First-principles data

LaPdGa3Ge (space group I4mm) by r2SCAN meta-GGA → bare conduction-electron plasma energy E$_{p}$ 4.04 eV, smallest principal value of unscreened ħω_p 2.56 eV, lowest plasmon energy 13.98 eV, solar absorptance of an opaque sample 39 %, luminous transmittance of a 10 nm thick film 19 %, width of the hyperbolic frequency range 0.00 eV
In$_{4}$IrRh$_{2}$ (space group #166) by r2SCAN meta-GGA → bare conduction-electron plasma energy E$_{p}$ 4.89 eV, smallest principal value of unscreened ħω_p 3.79 eV, lowest plasmon energy 12.44 eV, −ε$_{1}$/ε$_{2}$ at 633 nm 0.27, solar absorptance of an opaque sample 44 %, luminous transmittance of a 10 nm thick film 34 %
CaGe$_{2}$Zn (space group #11) by r2SCAN meta-GGA → bare conduction-electron plasma energy E$_{p}$ 4.90 eV, smallest principal value of unscreened ħω_p 2.86 eV, lowest plasmon energy 14.16 eV, solar absorptance of an opaque sample 45 %, luminous transmittance of a 10 nm thick film 29 %, width of the hyperbolic frequency range 0.82 eV
InP3 (space group R-3m) by r2SCAN meta-GGA → bare conduction-electron plasma energy E$_{p}$ 1.76 eV, lowest plasmon energy 16.49 eV, solar absorptance of an opaque sample 58 %, luminous transmittance of a 10 nm thick film 25 %, width of the hyperbolic frequency range 0.00 eV, average imaginary part of the interband relative permittivity (800–2500 nm) 2.2
Rh2CoScB (space group P4/mmm) by r2SCAN meta-GGA → bare conduction-electron plasma energy E$_{p}$ 2.66 eV, smallest principal value of unscreened ħω_p 2.38 eV, lowest plasmon energy 14.72 eV, solar absorptance of an opaque sample 46 %, luminous transmittance of a 10 nm thick film 14 %, width of the hyperbolic frequency range 0.00 eV
AlZn$_{3}$Zr$_{4}$ (space group #123) by r2SCAN meta-GGA → bare conduction-electron plasma energy E$_{p}$ 3.57 eV, smallest principal value of unscreened ħω_p 3.41 eV, lowest plasmon energy 15.34 eV, −ε$_{1}$/ε$_{2}$ at 633 nm 0.06, solar absorptance of an opaque sample 43 %, luminous transmittance of a 10 nm thick film 26 %
AsBaCuF (space group #129) by r2SCAN meta-GGA → bare conduction-electron plasma energy E$_{p}$ 3.36 eV, smallest principal value of unscreened ħω_p 0.22 eV, lowest plasmon energy 1.52 eV, transparency bandwidth above the plasmon resonance 0.47 eV, solar absorptance of an opaque sample 65 %, luminous transmittance of a 10 nm thick film 71 %
La5In4Ge (space group P4/mmm) by r2SCAN meta-GGA → bare conduction-electron plasma energy E$_{p}$ 3.00 eV, smallest principal value of unscreened ħω_p 2.93 eV, lowest plasmon energy 11.75 eV, −ε$_{1}$/ε$_{2}$ at 633 nm 0.14, solar absorptance of an opaque sample 40 %, luminous transmittance of a 10 nm thick film 21 %
Sr5Zn5Ga2 (space group C2/m) by r2SCAN meta-GGA → bare conduction-electron plasma energy E$_{p}$ 3.19 eV, smallest principal value of unscreened ħω_p 3.09 eV, lowest plasmon energy 10.60 eV, −ε$_{1}$/ε$_{2}$ at 633 nm 0.80, solar absorptance of an opaque sample 38 %, luminous transmittance of a 10 nm thick film 44 %
Ca$_{2}$Ga$_{3}$Pt (space group #8) by r2SCAN meta-GGA → bare conduction-electron plasma energy E$_{p}$ 3.96 eV, smallest principal value of unscreened ħω_p 2.85 eV, lowest plasmon energy 13.13 eV, −ε$_{1}$/ε$_{2}$ at 633 nm 0.08, solar absorptance of an opaque sample 42 %, luminous transmittance of a 10 nm thick film 25 %
L21 Co$_{2}$FeSi by r2SCAN meta-GGA → bare conduction-electron plasma energy E$_{p}$ 6.31 eV, lowest plasmon energy 1.31 eV, transparency bandwidth above the plasmon resonance 0.08 eV, solar absorptance of an opaque sample 42 %, luminous transmittance of a 10 nm thick film 12 %, average imaginary part of the interband relative permittivity (800–2500 nm) 0.78
N$_{4}$Ti$_{4}$V (space group #87) by r2SCAN meta-GGA → bare conduction-electron plasma energy E$_{p}$ 3.57 eV, smallest principal value of unscreened ħω_p 3.51 eV, lowest plasmon energy 13.35 eV, −ε$_{1}$/ε$_{2}$ at 633 nm 0.33, solar absorptance of an opaque sample 38 %, luminous transmittance of a 10 nm thick film 24 %
Ta3Nb2W3 (space group Immm) by r2SCAN meta-GGA → bare conduction-electron plasma energy E$_{p}$ 7.13 eV, smallest principal value of unscreened ħω_p 6.23 eV, lowest plasmon energy 14.53 eV, −ε$_{1}$/ε$_{2}$ at 633 nm 0.07, solar absorptance of an opaque sample 34 %, luminous transmittance of a 10 nm thick film 21 %
Pt$_{3}$Rh (space group #123) by r2SCAN meta-GGA → bare conduction-electron plasma energy E$_{p}$ 7.49 eV, smallest principal value of unscreened ħω_p 6.98 eV, −ε$_{1}$/ε$_{2}$ at 633 nm 0.94, solar absorptance of an opaque sample 20 %, luminous transmittance of a 10 nm thick film 15 %, width of the hyperbolic frequency range 0.00 eV
Cu$_{2}$Ni$_{4}$Y$_{3}$ (space group #12) by r2SCAN meta-GGA → bare conduction-electron plasma energy E$_{p}$ 3.19 eV, smallest principal value of unscreened ħω_p 2.38 eV, lowest plasmon energy 12.77 eV, −ε$_{1}$/ε$_{2}$ at 633 nm 0.20, solar absorptance of an opaque sample 39 %, luminous transmittance of a 10 nm thick film 25 %
CMnRu$_{2}$Sc (space group #123) by r2SCAN meta-GGA → bare conduction-electron plasma energy E$_{p}$ 3.59 eV, smallest principal value of unscreened ħω_p 3.19 eV, lowest plasmon energy 11.45 eV, solar absorptance of an opaque sample 47 %, luminous transmittance of a 10 nm thick film 19 %, width of the hyperbolic frequency range 0.00 eV